DFT results

According to r2SCAN, K2PdH6 (space group Fm-3m) has a calculated VBM–CBM gap of 3.74 eV. At the rVV10 level, PdSe2O5 (space group C2/c) shows a calculated width of the largest electronic gap close to EF of 0.821 eV and a calculated highest occupied to lowest unoccupied eigenvalue gap of 0.821 eV.